DFT results

compound, symmetry, system, method, remark, result
gallium sesquioxide, "C2/m, no. 12", "β-gallia-type structure, axes b < c < a, β = 104°, in hydrostatic tension", r²SCAN, -, stiffness of the softest long-wavelength acoustic mode at 3% mean linear strain 15.1 GPa
gas-phase ion-pair formation e⁻ + MoO2Cl2(SMe2) → MoO2Cl2⁻ + Me2S⁺ + e⁻, -, -, B2GP-PLYP-D3(BJ)//ωB97X-D3(BJ), not checked against measurements, thermochemical onset at 0 K 6.83 eV
P at the Σ19 (116)[1-10] symmetric tilt grain boundary in bcc Mo, -, one solute atom per 0.61 nm², r²SCAN, only its sign was checked against measurements, "free-surface minus interface segregation energy per solute atom (Rice-Wang, negative = embrittling), with the solute at its as-cleaved surface site -0.58 eV; change in the Griffith work of interfacial separation due to the solute (solute left at the site where cleavage finds it) -0.15 J m-2"
the gas-phase reaction InCl2(OSiH3) → InCl2 + OSiH3, -, -, ωB97M-V//PBE0-D3(BJ), not checked against measurements, BDE_298 355.8 kJ/mol; ΔGr at 298 K and 1 bar 308 kJ/mol; ΔGr at 500 K and 1 bar 273 kJ/mol; ΔGr at 700 K and 1 bar 238 kJ/mol
adsorbate-free monoclinic HfO₂(1̄11), -, "gain peak (mostly the umbrella of CH3 bonded to Si) in the infrared difference spectrum (after less before, reacting groups only, field normal to the surface, 20 cm-1 line width) of the step SiMe3(NMe2) → SiMe3* + NMe2*, 1.3 nm² cell", r²SCAN+rVV10, not checked against measurements; the product may have lower forms, increase in infrared intensity per cell (equivalent single line of the same height) 13 km/mol
Ta(N(CH3)2)3(NH2) adsorbed on N-terminated ε-TaN(10-11), -, -, rev-vdW-DF2, this method missed its lab check, "formation energy referenced to solid Ta and gas-phase CH₄, NH₃ and H₂ 0.28 eV"
α-germanium(II) telluride, "R3m, no. 160", "Li substituting for Ge (LiGe), in the growth that favours it most, with chemical potentials relative to the elements of -1.77 eV for Li and 0 eV for Ge", r²SCAN+rVV10 with HSE06 band edges, not checked against measurements, "E_f(q = -1, EF = E_VBM) 0.13 eV; ΔHf (EF = E_VBM + Eg/2) -0.23 eV"
"Si₃H₈ adsorbed at the Si-terminated (011) face of MnP-structured RhSi, with axes b < a < c", -, -, rev-vdW-DF2, "some starts fell apart, so it may be short-lived", "ΔZPE of adsorption -0.07 eV; net QTAIM charge on the adsorbate -0.07 e; adsorbate-induced work function change, one adsorbate per 1.58 nm² -0.26 eV; maximum harmonic vibrational wavenumber of the adsorbate 2117 cm^-1"
gas-phase fragmentation reaction [Fe(CO)₂(NO)₂]⁺ → [CO]⁺ + Fe(CO)(NO)₂, -, -, ωB97M-V//ωB97X-D3(BJ), not checked against measurements; spin-contaminated, dissociation energy at 0 K 7.47 eV
4H-carborundum, -, "B substituting for C (BC), on the quasi-cubic site of C, net spin 1 μB at charge 0 and 0 μB at charge -1", DD-r²SCAN, -, "ΔQ (0/-1) 0.80 amu^½ Å; max. atomic displacement, 0/-1 0.07 Å"
gaseous BCl3(SMe2), -, name: trichloro(dimethyl sulfide)boron, CCSD(T)//ωB97X-D3(BJ), not checked against measurements, vertical IP 10.48 eV; adiabatic ionisation potential (AIP) for forming the cation as weakly bound fragments 9.02 eV; adiabatic EA with the anion optimized to a complex of weakly interacting fragments 0.88 eV; negative-ion vertical detachment energy (ion made up of loosely held fragments) 4.50 eV
niobium(III) nitride, "P6̄m2, no. 187", "migration of the Nb vacancy, self-diffusion", optB86b-vdW on r²SCAN geometries, not checked against measurements; activation energies built on it missed their lab check, activation energy for migration in three dimensions 3.11 eV
low-k organosilicate glass (SiCOH) with a 1:1 CH3:Si ratio (Si₂₂C₂₂O₃₃H₆₆ supercell), -, "reaction Si-CH3 + H2O → Si-OH + CH4 of one molecule with one Si-CH3 bond, at one 1.83 Å bond picked for a low product, with the attacked Si bonded to 3 O and 1 C, and the leaving C to 3 H and 1 Si at angles of 108°, 111° and 113° to the bond", r²SCAN+rVV10, this method missed its lab check on reaction energies; the glass is a bond-switching model, G(products) − G(reactants) at 25 °C with the by-product in the gas phase and each gas at 1 bar -1.36 eV; G(products) − G(reactants) at 400 °C with the by-product in the gas phase and each gas at 1 bar -1.29 eV; G(products) − G(reactants) at 900 °C with the by-product in the gas phase and each gas at 1 bar -1.18 eV
the aqueous equilibrium [Sn(HO2)(OH)3(H2O)2] + H2O2 ⇌ [Sn(HO2)2(OH)2(H2O)2] + H2O, -, "ligand, in any protonation state: peroxide", ωB97M-V/SMD//B3LYP-D4 with no outer waters, "not checked against measurements, and ωB97M-V/SMD's mean absolute error on binding constants is 8.1 log units", log_10 K (25 °C) -1.9; ΔrG⦵(25 °C) 10.7 kJ/mol
neutral B atom interacting with a neutral Ir atom in vacuum, -, "lowest electronic state found, spin-unrestricted", scalar-relativistic LDA, unlike r2SCAN's, Nα − Nβ at R = 1.5 Å 0.00
copper, "Fm3̄m, no. 225", "in tension along [221], other stresses relaxed", r²SCAN, -, strain perpendicular to both the pulling direction and [11̄0] at 1% axial extension -0.7 %; strain perpendicular to both the pulling direction and [11̄0] at 2.5% axial extension -1.7 %; strain perpendicular to both the pulling direction and [11̄0] at 5% axial extension -3.7 %; strain perpendicular to both the pulling direction and [11̄0] at 6.2% axial extension -5.0 %; strain perpendicular to both the pulling direction and [11̄0] at 7.5% axial extension -6.5 %; strain perpendicular to both the pulling direction and [11̄0] at 10% axial extension -11.0 %
gaseous AlMe2(PH3), -, name: dimethyl(phosphine)aluminium, ωB97M-V//ωB97X-D3(BJ), -, "energy change of the cation on relaxation from the neutral geometry -0.79 eV; E(anion, optimized) − E(anion, neutral geometry) -0.35 eV"
the aqueous cleavage of the Si-N bond of SiF3-NHSiH3 (a cluster model of silicon nitride) by water (helped by F⁻), -, "3 further explicit waters, etchant at 1 mol/L, associative path", DLPNO-CCSD(T)/CBS//B3LYP-D4 plus ωB97M-V/SMD solvation, "this method missed its lab check; the change with temperature is unreliable; another path, with a much lower barrier, may be taken instead; ωB97M-V's Si-N barriers are far below those from measured etch rates", log10 of the Eyring rate constant per bond (s⁻¹) at 80 °C and 1 M etchant 1.7
amorphous phase of In-Ga-Zn-O with 1:2:1 cation stoichiometry, -, "O atom (neighbours In at 2.09 Å (which has 4 O), In at 2.11 Å (5 O), Zn at 2.16 Å (4 O), In at 2.25 Å (6 O); 3.73 Å from the defect) at an O vacancy holding one H (charge 0; as H on metal; the missing O was bonded to 1 In and 2 Zn; nearest metals Zn at 1.8 Å, Zn at 1.8 Å, In at 2.6 Å, Ga at 3.3 Å and Ga at 3.7 Å)", HSE06 on r²SCAN geometries, a learned potential made the glass; this form is never the stable one in HSE06, Ns↑ − Ns↓ in the atom's PAW sphere 0.008 electrons; p-electron spin moment of the atom within its PAW sphere 0.063 electrons
cubic boron monoarsenide, -, "As antisite on the B site adjacent to H at an interstitial site (As(B)–Hᵢ), in its lowest form at each charge", DD-r²SCAN, not checked against measurements, "ΔV_rel (q = +1, EF = EV) 20.7 Å3; trace of the relaxation volume tensor for q = +1, EF at the CBM 19.6 Å3; change in formation energy per unit tensile biaxial strain in the (001) plane for charge state +1 with the Fermi level at the valence band maximum -288 meV/%; strain sensitivity of the defect formation energy under [110] uniaxial tensile stress, signed minimum over orientations (q = +1, Fermi level at VBM) -158 meV/%; max. dE_f/dε over orientations (uniaxial stress ∥ [110], tensile ε > 0, q = +1, EF = E_VBM) -125 meV/%"
"hydroxylated (111) surface of bixbyite-type In₂O₃, bearing 3.4 bridging OH groups per square nanometre", -, "reaction O-H* + ZnMe2 → O-ZnMe* + CH4 (first ligand exchange), 1.78 nm² cell", r²SCAN+rVV10, -, length of the newly formed Zn-O bond in the product 1.82 Å
InGaZnO₄ with an amorphous structure, -, "Ga atom (bonded to 5 O; 2.50 Å from the defect) at an O vacancy holding two H (charge +2; as one H on metal and a hydroxyl; the missing O was bonded to 2 In and 1 Ga; nearest metals Ga at 1.8 Å, In at 2.1 Å, In at 3.0 Å, Ga at 3.7 Å and Ga at 3.7 Å)", LAK on r²SCAN geometries, such values missed their lab check; a learned potential made the glass, C_Q (e²qQ/h) of ⁷¹Ga -3.3 MHz
amorphous Ga-Zn mixed oxide with a molar Ga-to-Zn ratio of 2:1, -, "Zn atom (bonded to 4 O; 3.54 Å from the defect) at interstitial H (charge -1; as H on metal; nearest metals Zn at 1.7 Å, Zn at 1.8 Å, Zn at 1.9 Å, Ga at 3.1 Å and Ga at 3.5 Å)", r²SCAN, "not checked against measurements; a learned potential made the glass; usually not the lowest form at this charge; includes a lasting rearrangement of the glass; without the cell's charged background, about 0.2 eV higher per unit of positive charge; with the core hole its sign may differ", initial-state ΔBE(Zn 1s) vs. the Zn mean in the defect-free film -0.13 eV; initial-state Zn 1s core-level shift (CLS) from the same atom's binding energy in the pristine structure 0.12 eV
rutile-phase TiO₂, -, "(001) film at -1% biaxial strain, space group P42/mnm, the ideal rutile cell's axes a ≤ b, single domain at 0 K and fixed strain", r²SCAN+rVV10 with PBEsol's Born charges and ε∞, this method missed its lab check; undoped rutile TiO2 comes out much too soft, out-of-plane dielectric constant between fields of ±1 MV/cm 261; field-induced polarization perpendicular to the film at 1 MV/cm 22.98 μC/cm2; electrostatic energy density stored at 1 MV/cm along the film normal 10.34 J/cm³
gas-phase dissociative electron attachment e⁻ + Ge(OMe)4 → Ge(OMe)3⁻ + OCH3, -, -, PBE0-D3(BJ)//ωB97X-D3(BJ), not checked against measurements, thermochemical onset at 0 K 1.18 eV
yttrium monosilicide, "Cmcm, no. 63", Y_Si-V_Si pair, RPBE + transition-state theory with r²SCAN vibrations, the same calculation in r2SCAN missed its lab check on diffusion in compounds, "log10(D_defect,c / cm² s⁻¹) at 300 °C -20.8"
reaction Ir(EtCp)(cod)(g) + 30 H2O(g) → Ir(s) + 15 CO2(g) + 81/2 H2(g), -, "cod: 1,5-cyclooctadiene", optB88-vdW//rev-vdW-DF2, "this method missed its lab check, putting depositions too far uphill", reaction energy without zero-point or thermal corrections 12.70 eV; reaction free energy at 200 °C with each gas at 1 bar -7.29 eV; reaction free energy at 300 °C with each gas at 1 bar -9.95 eV; reaction free energy at 400 °C with each gas at 1 bar -12.73 eV
amorphous In-Ga mixed oxide with a molar In-to-Ga ratio of 3:1, -, "In atom (bonded to 5 O; to 6 O without the defect; 3.59 Å from the defect) at an O vacancy holding one H (charge -1; as H on metal; the missing O was bonded to 4 In; nearest metals Ga at 1.6 Å, In at 2.2 Å, In at 2.3 Å, In at 2.6 Å and In at 3.7 Å)", r²SCAN, "not checked against measurements; a learned potential made the glass; it may ionize in a larger cell; metals trap two of the electrons, and in HSE06 such forms are almost never as stable as charge +1; without the cell's charged background, about 0.2 eV higher per unit of positive charge; with the core hole its sign may differ", initial-state ΔBE(In 1s) vs. the In mean in the defect-free film 0.12 eV; initial-state In 1s core-level shift (CLS) from the same atom's binding energy in the pristine structure 0.17 eV
gas-phase reaction SbH2Cl → SbH + HCl, -, -, ωB97M-V//PBE0-D3(BJ), not checked against measurements, enthalpy of reaction at 298 K 144.8 kJ/mol; ΔGr at 298 K and 1 bar 109 kJ/mol; ΔGr at 500 K and 1 bar 84 kJ/mol; ΔGr at 700 K and 1 bar 60 kJ/mol
gas-phase reaction Si(CH3)3(NHSi(CH3)3) + Si(NH2)(OSiH3)3 → Si(CH3)3(NHSi(OSiH3)3) + Si(CH3)3(NH2), -, second reactant: a molecular model of an amino group on oxide; surface modeled: silicon oxynitride, transition-state theory with Eckart tunneling on PBE0-D3(BJ)//ωB97X-D3(BJ), not checked against measurements, base-10 logarithm of the limiting high-pressure rate constant k∞ in cm³ molecule⁻¹ s⁻¹ at 100 °C -36.3; base-10 logarithm of the limiting high-pressure rate constant k∞ in cm³ molecule⁻¹ s⁻¹ at 200 °C -32.6; base-10 logarithm of the limiting high-pressure rate constant k∞ in cm³ molecule⁻¹ s⁻¹ at 300 °C -30.2; base-10 logarithm of the limiting high-pressure rate constant k∞ in cm³ molecule⁻¹ s⁻¹ at 400 °C -28.5
elemental rhodium, "Fm3̄m, no. 225", Sb_Rh at the unstable stacking fault along the 1/6[112̄] slip path on (111), r²SCAN, not checked against measurements, "ΔE_seg (site adjacent to the fault plane, nearest position, negative = segregation favored) -0.195 eV; Δγ per 1% of sites (dilute random solution estimate) -12.4 mJ/m²"
H_i in a-In-Ga-O (In:Ga = 1:1), -, 180-atom sample no. 6, HSE06 + transition-state theory with r²SCAN prefactors, "a learned potential made the glass; the activation energy is too high, to judge by measurements", "log10(D [cm²/s]) (q = +1, T = 100 °C) -20.5; log10(D [cm²/s]) (q = +1, T = 200 °C) -16.4; log10(D [cm²/s]) (q = +1, T = 300 °C) -13.7; log10(D [cm²/s]) (q = +1, T = 400 °C) -11.8"